r²SCAN+rVV10//rev-vdW-DF2 run on the reaction Ru(dmbd)(CO)3* → Ru(CH3C(CH)C(CH2)CH3)(CO)3* + H* on Ru(0001) precovered with 7.5 O per nm², 1.59 nm² cell, dmbd: 2,3-dimethylbutadiene (remark: the same calculation in rev-vdW-DF2 missed its lab check on clean surfaces' barriers; an adsorbed state may be short-lived) finished: Ea from the adsorbed reactant = 1.07 eV
r²SCAN+rVV10//rev-vdW-DF2 run on elementary step cyclo[CH(SiCl2)CHCHCHCH]* → C5H5* + SiCl2* on hexagonal MoSi2(10-11) (Si termination) (remark: the same calculation in rev-vdW-DF2 missed its lab check) finished: Ea from the adsorbed reactant = 1.17 eV